{"compound": "ordered Sc₀.₅In₀.₅N (110) surface", "space_group": "P4/mmm", "system": "9.1 Å film", "method": "DFT-PBEsol", "surface formation energy [J m⁻²]": 1.04}
{"compound": "SiO2", "space_group": "Cc", "system": "(010) surface, 4.4 Å film", "measured": "SiO2 (phase not stated): mean surface energy 0.287 J/m²", "method": "DFT-PBE", "surface formation energy [J m⁻²]": 0.55}
{"compound": "orthorhombic MgGeN2", "space_group": "Pna21", "system": "(100) surface, 13.7 Å film", "method": "AM05", "remark": "doubtful: it includes the strain energy of another functional's geometry", "surface formation energy [J m⁻²]": 1.76}
{"compound": "ordered Hf₀.₅Ti₀.₅N (110) surface", "space_group": "P4/mmm", "system": "8.7 Å film", "method": "DFT (LDA)", "surface formation energy [J m⁻²]": 1.77}
{"compound": "B32 LiCd (111) surface", "system": "3.9 Å film", "method": "DFT-PBE", "surface formation energy [J m⁻²]": 0.53}
{"compound": "thorium monoantimonide (001) surface", "space_group": "Fm3̄m", "system": "15.7 Å film", "method": "DFT-r2SCAN", "surface formation energy [J m⁻²]": 0.65}
{"compound": "ZrTi2N3", "space_group": "Immm", "system": "(010) surface, 8.8 Å film", "method": "DFT-PBEsol", "remark": "doubtful: it includes the strain energy of another functional's geometry", "surface formation energy [J m⁻²]": 1.53}
{"compound": "ordered Mg₀.₂₅Zn₀.₇₅S₀.₅Se₀.₅ (112̄0) surface", "space_group": "P3m1", "system": "8.0 Å film", "method": "PBEsol+D3(BJ)", "remark": "doubtful: it includes the strain energy of another functional's geometry", "surface formation energy [J m⁻²]": 0.67}
{"compound": "TiW6", "space_group": "C2/m", "system": "(110) surface, 8.6 Å film", "method": "DFT-r2SCAN", "remark": "doubtful: it includes the strain energy of another functional's geometry", "surface formation energy [J m⁻²]": 3.72}
{"compound": "wurtzite InAs", "space_group": "P63mc", "system": "(11-20) surface, 4.4 Å film", "measured": "InAs (F-43m): surface energy 0.43 J/m² (single crystal, (110) face, indentation)", "method": "DFT-PBE", "surface formation energy [J m⁻²]": 0.34}
{"compound": "alpha-cristobalite germanium dioxide (001) surface", "system": "5.4 Å film", "method": "PET-MAD-S 1.6 (machine-learned potential)", "surface formation energy [J m⁻²]": 1.69}
{"compound": "monoclinic lithium carbonate (001) surface", "system": "11.2 Å film", "method": "DFT-r2SCAN", "remark": "doubtful: it includes the strain energy of another functional's geometry", "surface formation energy [J m⁻²]": 0.27}
{"compound": "CdHgSeTe", "space_group": "P3m1", "system": "(11-20) surface, 8.9 Å film", "method": "SevenNet-0 (machine-learned potential)", "surface formation energy [J m⁻²]": 0.08}
{"compound": "SrCu₂Sb₂ (100) surface", "space_group": "P4/nmm", "system": "6.8 Å film", "method": "DFT-r2SCAN", "remark": "doubtful: it includes the strain energy of another functional's geometry", "surface formation energy [J m⁻²]": 0.61}
{"compound": "ordered Ga₀.₅Al₀.₅P (100) surface", "space_group": "P4̄m2", "system": "17.5 Å film", "method": "SCAN", "remark": "doubtful: it includes the strain energy of another functional's geometry", "surface formation energy [J m⁻²]": 0.99}
{"compound": "ordered ZnSe₀.₅Te₀.₅ (112̄0) surface", "space_group": "R3m", "system": "8.3 Å film", "method": "PW91", "remark": "doubtful: it includes the strain energy of another functional's geometry", "surface formation energy [J m⁻²]": 0.22}